formula; space group; system; functional; result
cubic MnSTe; F-43m; lattice fixed to that of ReSTe; PBEsol+DMFT; "largest lasting moment of a d shell in the paramagnet 0.469 μB; largest instantaneous moment of a d shell 2.140 μB; mass enhancement of the quasiparticles 1.419"
rhombohedral SrCdSn2O6; R3; -; r²SCAN; calculated smallest direct gap 2.016 eV
tetragonal Rb2SeI4; I4/mmm; -; SevenNet-0 (machine-learned potential); bulk modulus 7 GPa
L12 Fe3Ge; -; uniaxially strained by -3% along [111], zero transverse strain; PBEsol+DMFT; calculated band gap 0.00 eV
Heusler TiFe2Ge; -; lattice fixed to that of TiFe2Si; GGA-PBEsol; largest spin moment on one atom 0.000 μB
cubic ScCu3; Fm-3m; -; SevenNet-0 (machine-learned potential); volume 14.2 Å³ per atom
cubic TiAsH; F-43m; -; HSE12; volume 15.6 Å³ per atom
tetragonal MgMoRh2; P4/mmm; -; GGA-PBEsol; energy of formation -0.31 eV per atom
rhombohedral Hf2PdAl3; R-3m; -; rev-vdW-DF2; volume 17.0 Å³ per atom
rhombohedral Sc2InAl2N5; R-3m; -; GGA-PBEsol; long-wavelength refractive index (mean over directions) 2.927
orthorhombic Ta2WCB2; Amm2; -; r²SCAN; "density 13.49 g/cm³; mean distance to the nearest neighbour 2.268 Å; lattice constant a 3.005 Å; lattice constant b 2.818 Å; lattice constant c 16.84 Å; mean distance from the B site to its 6 nearest neighbours 2.352 Å"
monoclinic Y6C3Se2S; C2/m; (001) biaxial strain, ε∥ = +1.5%, ε⊥ = 0; PET-MAD-S 1.6 (machine-learned potential); lowest optical phonon at the zone centre (negative if imaginary) 118.0 cm⁻¹
orthorhombic Rh2CuTi3; Cmmm; -; GGA-PBEsol; bulk modulus 188 GPa
tetragonal PdPtAgGa; I4/mmm; -; SevenNet-0 (machine-learned potential); volume 15.7 Å³ per atom
monoclinic MgZnSn2Se3Te; Cm; -; HSE12s; mean electron mass 0.22 electron masses
IrPdSi2; Pmn21; -; r²SCAN; energy of formation -0.66 eV per atom